{"formula": "cubic Sr2HfPbO6", "sg": "No. 225", "xc": "PBE", "wavenumber of the lowest-lying optical phonon at the Brillouin zone centre (negative if imaginary) [1/cm]": -184.1}
{"formula": "ScY2AlO6", "sg": "R3", "xc": "SevenNet-l3i5 (machine-learned potential)", "wavenumber of the lowest-lying optical phonon at the Brillouin zone centre (negative if imaginary) [1/cm]": 151.2}
{"formula": "Zr3N", "sg": "R-3c", "case": "-0.75% biaxial strain in the (0001) plane", "xc": "PET-OMAD-S (machine-learned potential)", "wavenumber of the lowest-lying optical phonon at the Brillouin zone centre (negative if imaginary) [1/cm]": 110.1}
{"formula": "orthorhombic Hg2MgSe2Te", "sg": "No. 71", "xc": "WC", "wavenumber of the lowest-lying optical phonon at the Brillouin zone centre (negative if imaginary) [1/cm]": 35.31}
{"formula": "FeSi-type ruthenium monosilicide", "sg": "No. 198", "case": "-1.5% uniaxial deformation along [111]", "xc": "PET-OMat-S (machine-learned potential)", "wavenumber of the lowest-lying optical phonon at the Brillouin zone centre (negative if imaginary) [1/cm]": 128.3}
{"formula": "Ta3NbSe10", "sg": "Pmm2", "xc": "SevenNet-0 (machine-learned potential)", "wavenumber of the lowest-lying optical phonon at the Brillouin zone centre (negative if imaginary) [1/cm]": -28.74}
{"formula": "tetragonal SnGeSi6", "sg": "No. 111", "xc": "GFN1-xTB (tight binding)", "wavenumber of the lowest-lying optical phonon at the Brillouin zone centre (negative if imaginary) [1/cm]": 61.87}
{"formula": "ZrW2N3", "sg": "I4/mmm", "xc": "PBE", "wavenumber of the lowest-lying optical phonon at the Brillouin zone centre (negative if imaginary) [1/cm]": -101.9}
{"formula": "rhombohedral CdHgSeTe", "sg": "No. 160", "xc": "PBE", "wavenumber of the lowest-lying optical phonon at the Brillouin zone centre (negative if imaginary) [1/cm]": 25.66}
{"formula": "CrSe2", "sg": "P63/mmc", "case": "-2% biaxial strain in the (0001) plane", "xc": "LDA", "wavenumber of the lowest-lying optical phonon at the Brillouin zone centre (negative if imaginary) [1/cm]": 27.27}
{"formula": "tetragonal SnZnO2", "sg": "No. 99", "xc": "SevenNet-0+D3(BJ) (machine-learned potential)", "remark": "doubtful: it relaxed to a cell whose proportions differ from the given one's by over 8%", "wavenumber of the lowest-lying optical phonon at the Brillouin zone centre (negative if imaginary) [1/cm]": 128.9}
{"formula": "tetragonal AgO (silver(II) oxide)", "sg": "No. 131", "case": "(001)-plane biaxial strain: +1.5%", "xc": "PET-OMat-S (machine-learned potential)", "wavenumber of the lowest-lying optical phonon at the Brillouin zone centre (negative if imaginary) [1/cm]": 107.1}
{"formula": "Bi3Te2S", "sg": "P-3m1", "case": "-2.4% biaxial strain in the (0001) plane", "xc": "PET-MAD-S 1.6+D3(BJ) (machine-learned potential)", "wavenumber of the lowest-lying optical phonon at the Brillouin zone centre (negative if imaginary) [1/cm]": 14.30}
{"formula": "tetragonal Be3HgO4", "sg": "No. 121", "xc": "MACE-MPA-0 (machine-learned potential)", "wavenumber of the lowest-lying optical phonon at the Brillouin zone centre (negative if imaginary) [1/cm]": 140.9}
{"formula": "AgCuCl2", "sg": "P3m1", "case": "+2.4% biaxial strain in the (0001) plane, other dimensions held", "xc": "GFN1-xTB (tight binding)", "wavenumber of the lowest-lying optical phonon at the Brillouin zone centre (negative if imaginary) [1/cm]": 45.27}
{"formula": "NbS2 (niobium disulfide)", "case": "2D sheet", "xc": "PBEsol", "wavenumber of the lowest-lying optical phonon at the Brillouin zone centre (negative if imaginary) [1/cm]": 216.0}
{"formula": "tetragonal LiAsO2 (lithium metaarsenite)", "sg": "No. 99", "xc": "PBE+D3(BJ)", "wavenumber of the lowest-lying optical phonon at the Brillouin zone centre (negative if imaginary) [1/cm]": -102.9, "mean clamped-ion dielectric constant": 6.946, "directionally averaged long-wavelength refractive index": 2.635}
{"formula": "hexagonal MgLa2P2Te", "sg": "No. 187", "xc": "PET-OMat-S (machine-learned potential)", "wavenumber of the lowest-lying optical phonon at the Brillouin zone centre (negative if imaginary) [1/cm]": 33.02}
{"formula": "tetragonal MgTaNbO6", "sg": "No. 102", "xc": "PBEsol", "remark": "doubtful", "wavenumber of the lowest-lying optical phonon at the Brillouin zone centre (negative if imaginary) [1/cm]": -33.70}
{"formula": "trigonal Hg2SSe", "sg": "No. 156", "case": "with the lattice vectors of Cd2SSe", "xc": "PBEsol", "wavenumber of the lowest-lying optical phonon at the Brillouin zone centre (negative if imaginary) [1/cm]": 17.98}
{"formula": "TaIr3", "sg": "Pm-3m", "case": "on the lattice of CrIr3", "xc": "MACE-MPA-0 (machine-learned potential)", "wavenumber of the lowest-lying optical phonon at the Brillouin zone centre (negative if imaginary) [1/cm]": 152.2}
{"formula": "trigonal PbCdSSe", "sg": "No. 156", "xc": "PET-MAD-S 1.6 (machine-learned potential)", "wavenumber of the lowest-lying optical phonon at the Brillouin zone centre (negative if imaginary) [1/cm]": -30.60}
{"formula": "In2GaSb3", "sg": "Imm2", "xc": "LDA", "wavenumber of the lowest-lying optical phonon at the Brillouin zone centre (negative if imaginary) [1/cm]": 41.70}
{"formula": "delta-YH2", "sg": "Fm-3m", "xc": "optB88-vdW", "wavenumber of the lowest-lying optical phonon at the Brillouin zone centre (negative if imaginary) [1/cm]": 906.1}